compound, space group, case, theory, remark, result
CHCCCH adspecies on the Si-terminated (011) surface of IrSi (cell axes b < a < c), -, -, r²SCAN+rVV10//rev-vdW-DF2, the same calculation in rev-vdW-DF2 missed its lab check on binding energies, harmonic Gibbs free energy of adsorption at 10 Pa and 200 °C -2.09 eV; harmonic Gibbs free energy of adsorption at 10 Pa and 300 °C -1.80 eV; harmonic Gibbs free energy of adsorption at 10 Pa and 400 °C -1.51 eV
self-adatom on Ir(111) precovered with 3.9 O atoms nm⁻², -, 1.03 nm² cell, r²SCAN+rVV10//rev-vdW-DF2, the same calculation in rev-vdW-DF2 missed its lab check on clean surfaces, ΔE_form vs. Ir(s) 1.49 eV; ΔE_ads relative to the clean surface (positive = weaker adsorption) -0.44 eV
polar orthorhombic (Pca21) ZrO2 with Ga on 6.25% of the cation sites and compensating vacancies on 1.56% of the O sites, -, "(111) film at +1% biaxial strain, one quasi-random Zr30Ga2O63 cell", r²SCAN+rVV10, -, effective coordination number of gallium 4.9; mean bond length around Ga 1.965 Å; effective coordination number of zirconium 6.5; mean bond length around Zr 2.142 Å; effective coordination number of oxygen 3.3; mean bond length around O 2.131 Å
Sc-doped rocksalt AlN with 41.7% of the cation sites substituted, -, "stress-free, one quasi-random Al28Sc20N48 cell", r2SCAN, the same calculation in r2SCAN+rVV10 missed its lab check, total energy relative to the wurtzite structure 24.6 meV per formula unit
the reaction Rh(C2H4)2* → Rh(C2H4)* + C2H4* on Al/Rh-terminated RhAl(110), -, -, harmonic transition-state theory on r²SCAN+rVV10//rev-vdW-DF2, the same calculation in rev-vdW-DF2 missed its lab check on barriers, "200 °C forward rate constant, log10(k/s⁻¹) 0.6; 300 °C forward rate constant, log10(k/s⁻¹) 2.7; 400 °C forward rate constant, log10(k/s⁻¹) 4.1; common logarithm of the rate constant of the back reaction in s⁻¹ per site, at 300 °C and unit coverages 2.1"
a 3-atom Pd cluster on bare GaN(10-10), -, unreacted with the surface, rev-vdW-DF2, the same calculation in r2SCAN+rVV10 missed its lab check, energy of the heaped or upright form less the flat-lying form 1.16 eV
Si on Mo's site in a stack of monoclinic HfO2(010) between Mo(110) electrodes with 5.6 more O per nm², -, "in the electrode's outer plane at interface 1, at a site bonded to 9 Mo + 2 O, 9.4×10¹³ per cm²", HSE06, one site in one model; includes another atom's leaving its site; another form of the defect shifts it differently; includes a wider rearrangement of the stack; only its sign was checked against measurements, shift of the metal/oxide barrier for electrons (positive toward higher effective work function) 0.01 eV
bare (110) face of molybdenum, -, "reaction C2H5S* → C2H4 + SH* at a full inhibitor layer of ethanethiol (bound by EtSH → C2H5S* + ½ H2; 5.9 per nm²), 1.54 nm² cell", rev-vdW-DF2//r²SCAN+rVV10, r2SCAN+rVV10 missed its lab check on layers' densities and losses, activation energy Ea 1.32 eV; reaction energy with products adsorbed 1.09 eV; energy of reaction to the separated products 1.33 eV; desorption energy E_des of the gas-phase product 0.24 eV
GaSb, "F4̄3m, no. 216", "intrinsic Frank partial, Burgers vector 1/3⟨111⟩, line along ⟨110⟩, fault plane (111), lowest core structure found, dipole array with cores 18 Å apart", r2SCAN, the same calculation in HSE06 missed its lab check, "highest occupied level relative to the bulk VBM, over both cores (bulk band gap 0.42 eV) 0.04 eV; E_LUMO − E_VBM(bulk), lowest over both cores (bulk Eg = 0.42 eV) 0.36 eV"
gaseous Rh(hfac)3, -, "from the crystal with space group P21/c, 4 formula units per primitive cell, hypothetical packing copied from the Cr analogue", rev-vdW-DF2, -, permanent dipole moment 0.01 D; ⟨Rh–O⟩ 1.997 Å
the gas-phase ion-pair formation e⁻ + ZrCl3(OMe) → ZrCl2(OMe)⁺ + Cl⁻ + e⁻, -, -, r²SCAN-D4//ωB97X-D3(BJ), not checked against measurements, thermochemical reaction threshold ΔE(0 K) 8.53 eV
Ru thermal ALD on the Ru(101̄5) surface with Ru(acac)3 as the precursor and H₂O as the co-reactant, -, "doses: 10 Pa for 2 s then 100 Pa for 10 s, with 5 s purges, acac: acetylacetonate", a mean-field microkinetic model on optB88-vdW//rev-vdW-DF2 (worse than guessing on published processes), "this model missed its lab check; every site acts as a step edge in the model; the precursor already loosens a ligand as it lands; the model has no sink for the precursor's carbon, so any that stays limits growth; self-limited growth", net number of Ru atoms deposited per unit area per cycle at 300 °C 2.7 atoms/nm²; net number of Ru atoms deposited per unit area per cycle at 400 °C 2.8 atoms/nm²